Calculated properties

crystal  symmetry  system  functional  remark  Zr-91 spin-dipolar hyperfine constant A_dip (A∥ = A_iso + 2A_dip) [MHz]
monoclinic zirconium(IV) oxide  P21/c, #14  complex of Nb on the Zr site and La on the Zr site, charge -1, spin 1/2, about C1 symmetry, nucleus: Zr with 7 O at 2.06 to 2.27 Å, 3.4 Å from the atom with the most spin  r²SCAN on HSE06 geometries  hardly checked against measurements for such a metal; the isotropic part lacks core polarization; in a test radical the isotropic part was over 25% off the all-electron value  -0.44